First-principles data

Q: What does PBE+D3(BJ) give for a sheet of WMo2SnTe8 (+2.25% uniaxial strain in its plane, at right angles to a shortest lattice vector) (remark: doubtful)?
A: The work function is 4.55 eV.